Computed values

r2SCAN meta-GGA predicts that the In5Th3(111) surface in Cmcm (outermost layer Th, subsurface Th and 3 In) has a workfunction of 3.3 eV.
r2SCAN meta-GGA gives the Sn3Ti5(10-12) surface in P63/mcm (outermost layer Sn, subsurface Ti) a workfunction of 4.3 eV.
r2SCAN+rVV10 gives the Ge2SbS3(100) surface in P21/m (outermost layer S, subsurface Ge) a workfunction of 4.8 eV.
r2SCAN meta-GGA gives the gamma-Zn8Au5(110) surface in I-43m (outermost layer Au4Zn4, subsurface Zn) a workfunction of 4.7 eV.
r2SCAN meta-GGA gives the NbTa3Ti(010) surface in C2/m (outermost layer NbTa3Ti, subsurface NbTa3Ti) a workfunction of 4.6 eV.
r2SCAN meta-GGA gives the Ga2Co3Ge2(011) surface in Immm (outermost layer Ga, subsurface Co) a workfunction of 4.7 eV.
r2SCAN meta-GGA gives the (100) surface of Hf2NbIn in P4/mmm (ending in NbIn over 2 Hf) a workfunction of 3.5 eV.
r2SCAN meta-GGA gives the (111) surface of Mo3Al2C in P4132 (ending in 3 Al over 3 Mo) a workfunction of 4.4 eV.
r2SCAN meta-GGA predicts that the Ti6CN2(110) surface in P42/mnm (outermost layer 3 Ti, subsurface Ti6C2N4) has a workfunction of 3.5 eV.
r2SCAN meta-GGA gives the Co2FeMn(001) surface in P4/mmm (outermost layer Co, subsurface Fe) a workfunction of 4.0 eV.
r2SCAN meta-GGA gives the Heusler AlHfNi2(111) surface (outermost layer Hf, subsurface Ni) a workfunction of 2.8 eV.
r2SCAN meta-GGA predicts that the (0001) surface of PrPt4B in P6/mmm (ending in 3 Pt over PrB2) has a workfunction of 5.3 eV.
r2SCAN meta-GGA gives the Pd4La2P3(101) surface in I-4m2 (outermost layer a half layer of La, subsurface Pd, La and P) a workfunction of 3.0 eV.
r2SCAN meta-GGA predicts that the GaCu2Sr(10-11) surface in R-3m (outermost layer a half layer of Ga, subsurface Cu) has a workfunction of 3.8 eV.
r2SCAN meta-GGA predicts that the Al4NiNd(010) surface in Cmcm (outermost layer Al, subsurface Nd) has a workfunction of 4.0 eV.
r2SCAN meta-GGA gives the (110) surface of Zr2TiInN in P4/mmm (ending in TiInN over 2 Zr) a workfunction of 3.6 eV.
r2SCAN meta-GGA predicts that the U2N2Se(0001) surface in P-3m1 (outermost layer Se, subsurface U) has a workfunction of 5.6 eV.
r2SCAN meta-GGA predicts that the Zn3Ho(001) surface in Pnma (outermost layer Ho, subsurface Zn) has a workfunction of 3.3 eV.
r2SCAN meta-GGA predicts that the Zn3Pt2MgLa2(001) surface in Cm (outermost layer a half layer of Zn, subsurface LaPt) has a workfunction of 3.6 eV.
r2SCAN meta-GGA predicts that the A15 V3Sb(211) surface (outermost layer V, subsurface VSb) has a workfunction of 4.0 eV.
r2SCAN meta-GGA gives the (001) surface of SrPtIn in Pnma (ending in Sr over Pt) a workfunction of 2.6 eV.
r2SCAN meta-GGA predicts that the Cu5As2(010) surface in Ibam (outermost layer Cu, subsurface Cu and As) has a workfunction of 4.6 eV.
r2SCAN meta-GGA predicts that the Sn2Cu2Ca(100) surface in C2/m (outermost layer a half layer of Ca, subsurface Sn) has a workfunction of 2.5 eV.
r2SCAN meta-GGA gives the (0001) surface of Sc3ZnAl3Ge2 in P-62m (ending in Al3Ge2 over Sc3Zn) a workfunction of 4.7 eV.